Simulation summary

| crystal | space group | measured | method | electrical resistivity at 300 K [uOhm cm] |
|---|---|---|---|---|
| ScMn<sub>2</sub>Si<sub>2</sub> | I4/mmm | - | DFT (PBEsol) | 31.0 |
| Zr<sub>6</sub>PtSb<sub>2</sub> | P-62m | - | PBEsol with spin–orbit coupling | 45.0 |
| In<sub>2</sub>Ti<sub>5</sub>N<sub>3</sub> | R-3m | - | DFT (r2SCAN) | 59.0 |
| Ta<sub>2</sub>N | P-31m | Ta2N (hexagonal, P63/mmc): resistivity = 263 μΩ cm | PBEsol with spin–orbit coupling | 29.0 |